## Y3AgIn (Cmcm)
r2SCAN results
heat of formation: -0.38 eV atom⁻¹

## NiPt3Ga (Cmcm, No. 63)
r2SCAN results
heat of formation: -0.40 eV atom⁻¹

## HoCr4Al8 (I4/mmm, No. 139)
r2SCAN results
heat of formation: -0.30 eV atom⁻¹

## TiNbZn2 (P4/mmm, No. 123)
r2SCAN results
heat of formation: -0.20 eV atom⁻¹

## RaCaAs2 (P-6m2, No. 187)
r2SCAN+rVV10 results
heat of formation: -1.21 eV atom⁻¹

## HfNiB4 (Pbam)
r2SCAN results
heat of formation: -0.57 eV atom⁻¹

## LaNi2Bi2 (P4/nmm, No. 129)
r2SCAN results
heat of formation: -0.43 eV atom⁻¹

## C26H32N10NiS2 (P-1)
r2SCAN+rVV10 results
heat of formation: -0.01 eV atom⁻¹

## YFe2Si3 (Cmcm, No. 63)
r2SCAN results
heat of formation: -0.46 eV atom⁻¹

## CaAgRuF6 (P4_2nm, No. 102)
r2SCAN results
heat of formation: -2.46 eV atom⁻¹

## TlAg2YBr6 (R3, No. 146)
r2SCAN+rVV10 results
heat of formation: -1.19 eV atom⁻¹

## Ac4Ir2Se (R-3m, No. 166)
r2SCAN+rVV10 results
heat of formation: -1.11 eV atom⁻¹

## RbAg2IrBr8 (P-1, No. 2)
r2SCAN+rVV10 results
heat of formation: -0.60 eV atom⁻¹

## La8In3 (C2/m, No. 12)
r2SCAN results
heat of formation: -0.39 eV atom⁻¹

## K8Pd3H8 (C2/m)
r2SCAN results
heat of formation: -0.27 eV atom⁻¹

## Sr2ScGeSe5 (Cmc2_1, No. 36)
r2SCAN+rVV10 results
heat of formation: -1.66 eV atom⁻¹

## La2Rh4SbAs3 (P-4m2, No. 115)
r2SCAN results
heat of formation: -0.99 eV atom⁻¹

## LiYI4 (C2/m, No. 12)
r2SCAN+rVV10 results
heat of formation: -1.53 eV atom⁻¹

## Na2PbPuSe4 (P2/m, No. 10)
r2SCAN+rVV10 results
heat of formation: -1.31 eV atom⁻¹

## NbNi4B2 (Cmmm, No. 65)
r2SCAN results
heat of formation: -0.38 eV atom⁻¹

## Ag2HgRhF8 (P2/m, No. 10)
r2SCAN results
heat of formation: -1.55 eV atom⁻¹

## KBe4(BO3)3 (P2/c, No. 13)
r2SCAN results
heat of formation: -2.78 eV atom⁻¹

## Ca3Pd2Al9 (Immm, No. 71)
r2SCAN results
heat of formation: -0.49 eV atom⁻¹

## Ag7Ga2Al2 (Imm2, No. 44)
r2SCAN results
heat of formation: 0.01 eV atom⁻¹

## Ti6AuAs2 (P-62m, No. 189)
r2SCAN results
heat of formation: -0.69 eV atom⁻¹

## LaCuSb (P-6m2, No. 187)
r2SCAN results
heat of formation: -0.90 eV atom⁻¹

## CrRhZnGa (F-43m, No. 216)
r2SCAN results
heat of formation: -0.38 eV atom⁻¹

## CaGa4 (I4/mmm)
r2SCAN results
heat of formation: -0.42 eV atom⁻¹

## Tl2AgF8 (C2/m, No. 12)
r2SCAN results
heat of formation: -1.78 eV atom⁻¹

## Sc4Co3Pd (P4/mmm)
r2SCAN results
heat of formation: -0.46 eV atom⁻¹

## Pb5CuBr12 (C2/m, No. 12)
r2SCAN+U+rVV10 results
heat of formation: -0.90 eV atom⁻¹

## Co6ZnIn5 (Cmmm, No. 65)
r2SCAN results
heat of formation: 0.17 eV atom⁻¹